Task: estimate the r2SCANh result for Ba23PbMo8O48 (P1).
Answer: formation enthalpy -2.74 eV/atom

When Sr2TiO4 (I4/mmm) is measured, the formation enthalpy is -2287.4 kJ/mol (298 K).
Task: estimate the DFT (r2SCAN) result for Ruddlesden-Popper Sr2TiO4.
Answer: formation enthalpy -3.36 eV/atom

Q: What does r2SCAN+rVV10 give for CsSc4O2N3 (P63/mmc)?
A: The formation enthalpy is -2.49 eV/atom.

Task: estimate the DFT (r2SCAN) result for NaSr5Ir4O18 (P1).
Answer: formation enthalpy -1.73 eV/atom

Q: What does DFT (r2SCAN) give for GaO (Pnnm)?
A: The formation enthalpy is -1.73 eV/atom.

Q: What does DFT (r2SCAN) give for TiVMo (P3m1)?
A: The formation enthalpy is -0.07 eV/atom.

Task: estimate the r2SCAN+D4 result for ZrTaS4 (P2/m).
Answer: formation enthalpy -1.47 eV/atom

In the lab, ZrS2 (P-3m1) shows a formation enthalpy of -135.3 kcal/mol, or -1.956 eV/atom (298 K).
Q: What does r2SCAN+rVV10 give for ZrS2 (Fd-3m)?
A: The formation enthalpy is -1.79 eV/atom.

Q: What does DFT (r2SCAN) give for Zr2N2Po (P21/c)?
A: The formation enthalpy is -1.55 eV/atom.

Q: What does r2SCAN+rVV10 give for Sn2Nb2O7 (P-1)?
A: The formation enthalpy is -2.35 eV/atom.

Task: estimate the DFT (r2SCAN) result for La4IrCd6Sn6 (Im-3m).
Answer: formation enthalpy -0.54 eV/atom

Task: estimate the r2SCAN+U result for Ba4La2Fe3GaO12F2 (P4mm).
Answer: formation enthalpy -2.90 eV/atom